First-principles data

formula & space group & case & theory & remark & energy of substitution [eV] \\
\hline
Fe2CoGe & F-43m & Cd substituting for Ge, 1 in 8 & PBEsol & - & 2.09 \\
Nb$_{2}$WSi$_{3}$C$_{6}$ & #156 & As incorporated on the C sublattice (site 1 of 6), 1 in 24 & r2SCAN+SOC & doubtful: it includes the strain energy of another functional's geometry & 2.14 \\